Relaxed structures from a DFT study of these cases:
- Hf in place of one Si atom in the top plane of the Si-terminated C49-TiSi2(021) surface; axes a < c < b
- Hf in place of one Si atom 0.3 Å below the Si-terminated C49-TiSi2(021) surface; axes a < c < b
- Hf in place of one Si atom 5.1 Å below the Si-terminated C49-TiSi2(021) surface; axes a < c < b
- Hf in place of one Si atom 5.4 Å below the Si-terminated C49-TiSi2(021) surface; axes a < c < b

They can include metastable forms, forms that only their symmetry keeps from distorting, and reference structures, such as a clean host or a free molecule. Many lattices were held, and may come from another functional. Learned potentials proposed many of the starting structures, and made any amorphous part.

A slab (1 Hf, 47 Si and 24 Ti atoms), relaxed in rev-vdW-DF2 with the first 24 atoms held:
72
Lattice="9.3262 0 0 -3.2944 8.7249 0 0 0 25.3" pbc="T T F"
Si 5.663 0.383 5.5
Si 7.674 3.291 5.5
Si 0.358 6.2 5.5
Si 3.088 2.163 5.871
Si 5.099 5.072 5.871
Si -2.217 7.98 5.871
Ti 8.273 0.728 6.526
Ti 0.958 3.636 6.526
Ti 2.968 6.545 6.526
Ti 5.544 2.615 6.798
Ti -1.771 5.523 6.798
Ti 0.239 8.431 6.798
Si 1.403 1.179 7.454
Si 3.414 4.087 7.454
Si 5.425 6.996 7.454
Si 6.144 0.051 7.824
Si 8.154 2.959 7.824
Si 0.839 5.868 7.824
Si 4.296 1.328 8.66
Si 6.307 4.237 8.66
Si -1.009 7.145 8.66
Si 9.037 0.2 9.031
Si 1.721 3.109 9.031
Si 3.732 6.017 9.031
Ti 6.915 1.668 9.703
Ti -0.402 4.575 9.703
Ti 1.61 7.483 9.697
Ti 2.173 0.647 10.003
Ti 4.183 3.553 10
Ti 6.196 6.464 10
Si 0.048 2.116 10.638
Si 2.057 5.024 10.639
Si 4.069 7.934 10.639
Si 4.781 0.995 10.983
Si 6.79 3.903 10.988
Si -0.526 6.809 10.983
Si 4.951 5.174 11.843
Si 2.948 2.259 11.863
Si -2.356 8.076 11.864
Si 7.675 1.153 12.241
Si 0.348 4.046 12.242
Si 2.368 6.959 12.236
Ti 5.55 2.601 12.841
Ti -1.757 5.522 12.841
Ti 0.25 8.423 12.825
Ti 0.805 1.592 13.149
Ti 2.827 4.501 13.142
Ti 4.831 7.398 13.143
Si 6.005 0.16 13.822
Si 0.687 5.959 13.822
Si 7.998 3.067 13.861
Si 5.486 4.804 14.143
Si 3.468 1.861 14.184
Si -1.801 7.731 14.185
Si 8.934 0.28 15.019
Si 1.611 3.177 15.019
Si 3.693 6.042 15.128
Si 0.988 7.913 15.428
Si 6.3 2.108 15.545
Si -1.033 4.995 15.546
Ti 4.145 3.533 15.89
Ti 6.198 6.507 15.892
Ti 2.127 0.679 16.036
Ti -0.523 2.511 16.335
Ti 1.489 5.45 16.273
Ti 3.471 8.313 16.273
Si 4.647 0.998 17.013
Si -0.578 6.934 17.013
Si 6.538 4.074 17.124
Si 5.82 8.693 17.349
Si 1.97 3.121 17.35
Hf 4.188 5.692 17.673

A slab (1 Hf, 47 Si and 24 Ti atoms), relaxed in rev-vdW-DF2 with the first 24 atoms held:
72
Lattice="9.3262 0 0 -3.2944 8.7249 0 0 0 25.3" pbc="T T F"
Si 5.663 0.383 5.5
Si 7.674 3.291 5.5
Si 0.358 6.2 5.5
Si 3.088 2.163 5.871
Si 5.099 5.072 5.871
Si -2.217 7.98 5.871
Ti 8.273 0.728 6.526
Ti 0.958 3.636 6.526
Ti 2.968 6.545 6.526
Ti 5.544 2.615 6.798
Ti -1.771 5.523 6.798
Ti 0.239 8.431 6.798
Si 1.403 1.179 7.454
Si 3.414 4.087 7.454
Si 5.425 6.996 7.454
Si 6.144 0.051 7.824
Si 8.154 2.959 7.824
Si 0.839 5.868 7.824
Si 4.296 1.328 8.66
Si 6.307 4.237 8.66
Si -1.009 7.145 8.66
Si 9.037 0.2 9.031
Si 1.721 3.109 9.031
Si 3.732 6.017 9.031
Ti 6.913 1.669 9.704
Ti -0.403 4.576 9.704
Ti 1.612 7.482 9.703
Ti 2.175 0.645 10.01
Ti 4.184 3.553 10.001
Ti 6.197 6.464 10.001
Si 0.048 2.116 10.637
Si 2.058 5.025 10.635
Si 4.068 7.933 10.635
Si 4.775 0.996 10.989
Si 6.782 3.908 10.987
Si -0.529 6.815 10.989
Si 4.94 5.182 11.833
Si 2.95 2.264 11.868
Si -2.36 8.073 11.868
Si 7.674 1.145 12.219
Si 0.356 4.049 12.218
Si 2.371 6.957 12.234
Ti 5.546 2.613 12.846
Ti -1.769 5.522 12.846
Ti 0.239 8.431 12.853
Ti 2.833 4.502 13.145
Ti 4.831 7.393 13.145
Ti 0.813 1.587 13.153
Si 5.998 0.152 13.818
Si 8.007 3.061 13.817
Si 0.693 5.968 13.818
Si 3.472 1.885 14.206
Si 5.438 4.837 14.151
Si -1.821 7.719 14.206
Si 8.932 0.26 14.998
Si 1.628 3.185 14.998
Si 3.68 6.053 15.195
Si 6.314 2.106 15.448
Si -1.023 4.983 15.448
Si 1.011 7.898 15.4
Ti 2.132 0.676 16.046
Ti 4.182 3.583 15.959
Ti 6.168 6.455 15.959
Ti 1.452 5.423 16.22
Ti 3.482 8.36 16.22
Ti -0.495 2.491 16.282
Si 6.691 3.971 17.009
Si 4.616 1.303 17.066
Si -0.873 6.855 17.066
Si 9.115 0.021 17.319
Si 1.917 3.099 17.319
Hf 1.317 7.686 18.023

A slab (1 Hf, 47 Si and 24 Ti atoms), relaxed in rev-vdW-DF2 with the first 24 atoms held:
72
Lattice="9.3262 0 0 -3.2944 8.7249 0 0 0 25.3" pbc="T T F"
Si 5.663 0.383 5.5
Si 7.674 3.291 5.5
Si 0.358 6.2 5.5
Si 3.088 2.163 5.871
Si 5.099 5.072 5.871
Si -2.217 7.98 5.871
Ti 8.273 0.728 6.526
Ti 0.958 3.636 6.526
Ti 2.968 6.545 6.526
Ti 5.544 2.615 6.798
Ti -1.771 5.523 6.798
Ti 0.239 8.431 6.798
Si 1.403 1.179 7.454
Si 3.414 4.087 7.454
Si 5.425 6.996 7.454
Si 6.144 0.051 7.824
Si 8.154 2.959 7.824
Si 0.839 5.868 7.824
Si 4.296 1.328 8.66
Si 6.307 4.237 8.66
Si -1.009 7.145 8.66
Si 9.037 0.2 9.031
Si 1.721 3.109 9.031
Si 3.732 6.017 9.031
Ti 6.916 1.67 9.702
Ti -0.402 4.574 9.704
Ti 1.607 7.483 9.701
Ti 2.178 0.649 10.006
Ti 4.184 3.554 10.008
Ti 6.193 6.461 10.003
Si 0.055 2.12 10.635
Si 2.053 5.018 10.64
Si 4.063 7.938 10.63
Si 4.783 0.997 10.985
Si 6.791 3.901 10.989
Si -0.529 6.805 10.985
Si -2.359 8.073 11.85
Si 2.966 2.251 11.884
Si 4.968 5.163 11.867
Si 7.679 1.166 12.223
Si 0.35 4.042 12.247
Si 2.358 6.956 12.221
Ti 0.235 8.42 12.83
Ti 5.552 2.618 12.853
Ti -1.751 5.508 12.855
Ti 0.817 1.59 13.139
Ti 2.824 4.492 13.145
Ti 4.828 7.41 13.121
Si 6.005 0.174 13.781
Si 0.683 5.964 13.849
Si 7.988 3.064 13.88
Si 3.514 1.877 14.243
Si 5.526 4.811 14.194
Si -1.848 7.678 14.163
Si 8.924 0.274 14.971
Si 1.628 3.179 15.046
Si 3.637 6.088 14.97
Si 1.013 7.954 15.37
Si 6.202 2.055 15.559
Si -1.01 5.044 15.617
Ti 2.035 0.633 15.902
Ti 4.154 3.675 15.956
Ti 6.146 6.505 15.996
Ti 3.495 8.322 16.196
Ti -0.522 2.513 16.31
Ti 1.507 5.436 16.303
Si 6.644 3.932 17.065
Si -0.528 7.103 17.099
Si 9.134 0.091 17.292
Si 3.872 5.976 17.294
Hf 4.309 1.027 17.359
Si 2.031 2.898 17.387

A slab (1 Hf, 47 Si and 24 Ti atoms), relaxed in rev-vdW-DF2 with the first 24 atoms held:
72
Lattice="9.3262 0 0 -3.2944 8.7249 0 0 0 25.3" pbc="T T F"
Si 5.663 0.383 5.5
Si 7.674 3.291 5.5
Si 0.358 6.2 5.5
Si 3.088 2.163 5.871
Si 5.099 5.072 5.871
Si -2.217 7.98 5.871
Ti 8.273 0.728 6.526
Ti 0.958 3.636 6.526
Ti 2.968 6.545 6.526
Ti 5.544 2.615 6.798
Ti -1.771 5.523 6.798
Ti 0.239 8.431 6.798
Si 1.403 1.179 7.454
Si 3.414 4.087 7.454
Si 5.425 6.996 7.454
Si 6.144 0.051 7.824
Si 8.154 2.959 7.824
Si 0.839 5.868 7.824
Si 4.296 1.328 8.66
Si 6.307 4.237 8.66
Si -1.009 7.145 8.66
Si 9.037 0.2 9.031
Si 1.721 3.109 9.031
Si 3.732 6.017 9.031
Ti 6.915 1.67 9.701
Ti -0.402 4.576 9.704
Ti 1.607 7.482 9.701
Ti 2.176 0.648 10.008
Ti 4.183 3.552 10.008
Ti 6.194 6.464 10.004
Si 0.054 2.122 10.638
Si 2.054 5.017 10.638
Si 4.062 7.938 10.631
Si 4.779 0.995 10.984
Si 6.791 3.905 10.987
Si -0.528 6.809 10.987
Si 2.965 2.249 11.887
Si 4.963 5.169 11.86
Si -2.356 8.072 11.859
Si 7.676 1.163 12.222
Si 0.355 4.052 12.248
Si 2.351 6.95 12.221
Ti 5.55 2.622 12.842
Ti 0.234 8.423 12.841
Ti -1.754 5.51 12.855
Ti 0.815 1.591 13.144
Ti 2.821 4.492 13.144
Ti 4.825 7.41 13.122
Si 5.991 0.158 13.776
Si 7.995 3.071 13.865
Si 0.678 5.976 13.864
Si 3.511 1.871 14.249
Si 5.516 4.824 14.18
Si -1.839 7.677 14.178
Si 8.928 0.271 14.972
Si 1.621 3.178 15.046
Si 3.628 6.093 14.972
Si 1.002 7.98 15.443
Si 6.232 2.06 15.451
Si -1.041 5.021 15.636
Ti 2.04 0.632 15.932
Ti 4.15 3.684 15.934
Ti 6.135 6.505 15.998
Ti 3.491 8.332 16.19
Ti -0.533 2.503 16.307
Ti 1.492 5.432 16.307
Si 6.571 3.858 17.08
Si -0.557 7.039 17.082
Si 9.12 0.089 17.295
Hf 4.426 1.225 17.341
Si 3.865 5.979 17.295
Si 2.017 2.904 17.387

A slab (1 Hf, 47 Si and 24 Ti atoms), relaxed in rev-vdW-DF2 with the first 24 atoms held:
72
Lattice="9.3262 0 0 -3.2944 8.7249 0 0 0 25.3" pbc="T T F"
Si 5.663 0.383 5.5
Si 7.674 3.291 5.5
Si 0.358 6.2 5.5
Si 3.088 2.163 5.871
Si 5.099 5.072 5.871
Si -2.217 7.98 5.871
Ti 8.273 0.728 6.526
Ti 0.958 3.636 6.526
Ti 2.968 6.545 6.526
Ti 5.544 2.615 6.798
Ti -1.771 5.523 6.798
Ti 0.239 8.431 6.798
Si 1.403 1.179 7.454
Si 3.414 4.087 7.454
Si 5.425 6.996 7.454
Si 6.144 0.051 7.824
Si 8.154 2.959 7.824
Si 0.839 5.868 7.824
Si 4.296 1.328 8.66
Si 6.307 4.237 8.66
Si -1.009 7.145 8.66
Si 9.037 0.2 9.031
Si 1.721 3.109 9.031
Si 3.732 6.017 9.031
Ti 6.903 1.675 9.631
Ti -0.419 4.61 9.693
Ti 1.571 7.489 9.693
Ti 2.177 0.657 10.003
Ti 4.173 3.562 9.986
Ti 6.186 6.456 10.003
Si 0.087 2.161 10.597
Si 2.035 5.041 10.63
Si 4.041 7.88 10.597
Si 4.848 1.014 11.034
Si 6.796 3.832 11.034
Si -0.589 6.855 10.992
Si 2.986 2.281 11.854
Si 4.953 5.126 11.854
Si -2.453 8.143 11.902
Si 0.29 4.101 12.228
Si 2.298 7.006 12.228
Hf 7.667 1.147 12.341
Ti 5.44 2.687 12.946
Ti -1.823 5.594 12.861
Ti 0.154 8.454 12.861
Ti 0.9 1.711 13.181
Ti 2.775 4.529 13.156
Ti 4.749 7.279 13.181
Si 5.823 0.14 13.936
Si 7.958 3.228 13.935
Si 0.627 6.014 13.852
Si 3.382 1.942 14.245
Si 5.41 4.876 14.245
Si -1.863 7.735 14.259
Si 8.843 0.334 14.93
Si 1.552 3.271 15.061
Si 3.52 6.118 15.061
Si -1.117 5.11 15.549
Si 0.857 7.965 15.549
Si 6.197 2.163 15.611
Ti 2.007 0.746 16.031
Ti 6.043 6.584 16.031
Ti 4.058 3.642 16.05
Ti -0.605 2.602 16.349
Ti 1.372 5.499 16.342
Ti 3.384 8.372 16.349
Si 4.545 1.101 17.096
Si 6.608 4.084 17.096
Si -0.749 6.965 17.122
Si 9.043 0.196 17.283
Si 1.77 3.093 17.374
Si 3.764 5.977 17.374

A slab (1 Hf, 47 Si and 24 Ti atoms), relaxed in rev-vdW-DF2 with the first 24 atoms held:
72
Lattice="9.3262 0 0 -3.2944 8.7249 0 0 0 25.3" pbc="T T F"
Si 5.663 0.383 5.5
Si 7.674 3.291 5.5
Si 0.358 6.2 5.5
Si 3.088 2.163 5.871
Si 5.099 5.072 5.871
Si -2.217 7.98 5.871
Ti 8.273 0.728 6.526
Ti 0.958 3.636 6.526
Ti 2.968 6.545 6.526
Ti 5.544 2.615 6.798
Ti -1.771 5.523 6.798
Ti 0.239 8.431 6.798
Si 1.403 1.179 7.454
Si 3.414 4.087 7.454
Si 5.425 6.996 7.454
Si 6.144 0.051 7.824
Si 8.154 2.959 7.824
Si 0.839 5.868 7.824
Si 4.296 1.328 8.66
Si 6.307 4.237 8.66
Si -1.009 7.145 8.66
Si 9.037 0.2 9.031
Si 1.721 3.109 9.031
Si 3.732 6.017 9.031
Ti -0.421 4.598 9.726
Ti 1.582 7.494 9.726
Ti 6.928 1.658 9.759
Ti 2.268 0.692 9.915
Ti 6.185 6.359 9.915
Ti 4.162 3.57 10.053
Si 0.069 2.211 10.69
Si 2.023 5.049 10.662
Si 3.987 7.88 10.69
Si 4.747 1.019 11.026
Si 6.755 3.924 11.026
Si -0.705 6.935 11.006
Hf -2.861 8.425 11.642
Si 2.89 2.256 11.928
Si 4.943 5.224 11.928
Si 0.28 4.151 12.283
Si 2.247 6.996 12.284
Si 7.586 1.203 12.376
Ti 5.48 2.658 12.913
Ti -1.869 5.598 12.899
Ti 0.135 8.496 12.899
Ti 2.754 4.543 13.185
Ti 0.748 1.778 13.359
Ti 4.632 7.397 13.359
Si 5.866 0.201 13.893
Si 7.915 3.166 13.893
Si 0.574 6.051 13.895
Si -2.032 7.852 14.155
Si 3.388 1.954 14.297
Si 5.4 4.865 14.297
Si 8.825 0.346 15.127
Si 1.565 3.302 15.127
Si 3.495 6.094 15.127
Si 6.192 2.166 15.548
Si -1.15 5.115 15.558
Si 0.84 7.993 15.558
Ti 1.997 0.75 16.098
Ti 4.057 3.642 16.118
Ti 6.035 6.591 16.098
Ti -0.627 2.608 16.36
Ti 1.349 5.514 16.404
Ti 3.37 8.39 16.36
Si 4.588 1.137 17.099
Si 6.588 4.031 17.099
Si -0.74 6.959 17.117
Si 9.029 0.205 17.446
Si 1.739 3.1 17.435
Si 3.745 6.003 17.435
